At the r2SCAN level, Ta3CoRu2 in Cmmm shows a net magnetization of 0.0 μB per atom.